Simulation summary

Compound & Case & Functional & Remark & Highest spin magnetic moment among all atomic sites [μ_B] \\
\hline
pyrite-type SiN2 & Ga_N defect, 1/32 substitution & r²SCAN & doubtful & 0.156 \\